DFT results

1. Sr3Th3NpN8 (R-3m, No. 166): DFT-r2SCAN electron eff. mass (ab plane) 1.1 mₑ, conduction-band effective mass along c 1.7 mₑ
2. KTlPdBr4 (Pmmm, No. 47): r2SCAN+rVV10 Br-site Vzz 34.6 ×10²¹ V/m², asymmetry parameter of the electric field gradient at Br 0.09, Br quadrupolar coupling constant CQ (absolute value) 258 MHz, highest zero-field quadrupole resonance frequency of the Br nuclei 129 MHz
3. CaPbBr4 (P2/m, No. 10): r2SCAN shifted to the HSE06 gap+SOC optical absorption edge at 1 μm⁻¹ (direct transitions only) 3.63 eV, calculated absorption edge offset above Eg 0.10 eV, optical absorption edge at 10 μm⁻¹ (direct transitions only) 3.81 eV, direct optical absorption coefficient α at λ = 589 nm 0.00 per μm, theoretical maximum power conversion efficiency of a 0.5 μm thick solar cell from direct absorption 0.7 %
4. TlTaSBr4 (C2): r2SCAN+rVV10 4p orbital population per Br atom (occupied states) 5.3, normalized first moment of the occupied Br 4p projected density of states about the VBM -1.89 eV
5. Fe2Co3 (I4/mmm): DFT-r2SCAN log-log slope of magnetic moment versus volume 0.40, K 202 GPa
6. La5NiGe3 (P63/mcm): DFT-r2SCAN 4s orbital population per Ge atom (occupied states) 1.4, EF-referenced center of mass of the occupied Ge 4s partial DOS -7.82 eV, 4p orbital population per Ge atom (occupied states) 3.0, EF-referenced center of mass of the occupied Ge 4p partial DOS -1.62 eV
7. Ba2PdSi (Amm2, No. 38): DFT-r2SCAN volume per atom 31.9 Å3/atom
8. LiHfO(PO4) (C2/c, No. 15): r2SCAN shifted to the HSE06 gap optical absorption edge at 1 μm⁻¹ (direct transitions only) 7.06 eV, calculated absorption edge offset above Eg 0.29 eV, optical absorption edge at 10 μm⁻¹ (direct transitions only) 7.31 eV, direct optical absorption coefficient α at λ = 589 nm 0.00 per μm, theoretical maximum power conversion efficiency of a 0.5 μm thick solar cell from direct absorption 0.0 %